Calculated properties

LAK predicts that Pd2In3 (P-3m1) has a unit-cell parameter a of 4.665 Å and a lattice constant c of 5.699 Å. Experiment gives Pd2In3 (P-3m1) a = 4.535, c = 5.512 Å (D5_13).

revPBE gives BaGd2CuO5 (Pnma) a formation enthalpy of -2.5 eV atom⁻¹.